First-principles data

dehydrated amorphous SiO2 with 1.4 free OH groups per nm² and strained, exposed Si atoms, reaction O-H* + Ge2H6 → O-GeH2(GeH3)* + H2, 1.45 nm² supercell, gas pressure 10 Pa | transition-state theory on r2SCAN+rVV10 (remark: this method missed its lab check on sticking probabilities; one patch of a glass that a learned potential made; the slab has a lower form; with estimated vibrations) | log10(A / s⁻¹) for the reaction from the adsorbed state at 250 °C: 11.2 | log10 of the first-order rate constant for reaction of the adsorbed species, in s⁻¹, at 250 °C: -7.5
bare Ru(0001) surface, reaction Hf(NMe2)4 → Hf(NMe2)3* + NMe2* (Hf(NMe2)4 = tetrakis(dimethylamido)hafnium) at a full inhibitor layer of 1,3-dimethylimidazol-2-ylidene (bound by IMe → C5H7N2* + ½ H2; 3.8 per nm²), less one molecule per cell,, 1.57 nm² supercell, gas pressure 10 Pa | transition-state theory on r2SCAN+rVV10 (remark: not checked against measurements; from a constrained structure, not a true saddle; with estimated vibrations) | log10(A / s⁻¹) for the reaction from the adsorbed state at 250 °C: 8.6 | log10 of the first-order rate constant for reaction of the adsorbed species, in s⁻¹, at 250 °C: -41.4
β-Si3N4(0001) with 6.0 OH and 6.0 NH per nm², reaction N-H* + HfCl4 → N-HfCl3* + HCl, 1.50 nm² cell, gas at 10 Pa | transition-state theory on r2SCAN+rVV10 (remark: this method missed its lab check on sticking probabilities; a higher saddle may lie on the way; a lower path may exist; includes a surface proton's move; other bonds change too; the slab has a lower form; with estimated vibrations) | log10(A / s⁻¹) for the reaction from the adsorbed state at 250 °C: 12.3 | log10 of the first-order rate constant for reaction of the adsorbed species, in s⁻¹, at 250 °C: -11.9
bare W(110) surface, reaction [C2H3O2]* + AlMe2(OiPr) → Me* + [C2H3O2]AlMe(OiPr)* (AlMe2(OiPr) = isopropoxodimethylaluminium) at a full inhibitor layer of acetic acid (bound by AcOH → C2H3O2* + ½ H2; 7.4 per nm²), less one molecule per cell,, 1.48 nm² supercell, gas pressure 10 Pa | transition-state theory on r2SCAN+rVV10 (remark: not checked against measurements; with estimated vibrations) | log10(A / s⁻¹) for the reaction from the adsorbed state at 250 °C: 10.7 | log10 of the first-order rate constant for reaction of the adsorbed species, in s⁻¹, at 250 °C: -8.7
bare Cu(111) surface, reaction Zr(NMe2)4 → Zr(NMe2)3* + NMe2* (Zr(NMe2)4 = tetrakis(dimethylamido)zirconium) at a full inhibitor layer of acetylacetone (enol) (bound by Hacac → C5H7O2* + ½ H2; 2.7 per nm²), less one molecule per cell,, 1.48 nm² supercell, gas pressure 10 Pa | transition-state theory on r2SCAN+rVV10 (remark: not checked against measurements; the inhibitors move aside, over an unknown barrier; with estimated vibrations) | log10(A / s⁻¹) for the reaction from the adsorbed state at 250 °C: 13.1 | log10 of the first-order rate constant for reaction of the adsorbed species, in s⁻¹, at 250 °C: 8.1
amorphous Al2O3 with 7.2 OH per nm², reaction O-[C3H9Si]* + MoOF4 → O-MoOF3* + [C3H9Si]F at a full inhibitor layer of (dimethylamino)trimethylsilane (bound by SiMe3(NMe2) + H* → SiC3H9* + C2H7N; 2.7 per nm²), less one molecule per cell,, 1.11 nm² cell, gas at 10 Pa | transition-state theory on r2SCAN+rVV10 (remark: not checked against measurements; an unconfirmed saddle; one patch of a glass that a learned potential made; the slab has a lower form; with estimated vibrations) | log10(A / s⁻¹) for the reaction from the adsorbed state at 400 °C: 12.5 | log10 of the first-order rate constant for reaction of the adsorbed species, in s⁻¹, at 400 °C: 4.4
amorphous HfO2 with 6.7 OH per nm², carrying the product of O-H* + Ru(EtCp)2 → O-Ru(EtCp)* + EtCpH, reaction Ru(EtCp)* + H2 → RuH(EtCp)* + H* (with that H on an atom that held the fragment), 1.19 nm² cell, gas at 10 Pa | transition-state theory on r2SCAN+rVV10 (remark: not checked against measurements; one patch of a glass that a learned potential made; the adsorbed molecule has a nearly broken bond; the reference surface relaxed to a lower form; with estimated vibrations) | log10(A / s⁻¹) for the reaction from the adsorbed state at 250 °C: 13.0 | log10 of the first-order rate constant for reaction of the adsorbed species, in s⁻¹, at 250 °C: 6.2
bare TiN(100), reaction Ru(EtCp)2 → C14H17Ru* + H* (by C-H scission, on the surface's metal atoms; Ru(EtCp)2 = bis(ethylcyclopentadienyl)ruthenium) at a full inhibitor layer of butylphosphonic acid (bound by BuPO3H2 → PC4H10O3* + ½ H2; 5.6 per nm²), 1.78 nm² cell, gas at 10 Pa | transition-state theory on r2SCAN+rVV10 (remark: not checked against measurements; a surface atom is drawn up, over an unknown barrier; from a constrained structure, not a true saddle; its electronic state is in doubt; with estimated vibrations) | log10(A / s⁻¹) for the reaction from the adsorbed state at 250 °C: 13.5 | log10 of the first-order rate constant for reaction of the adsorbed species, in s⁻¹, at 250 °C: -79.8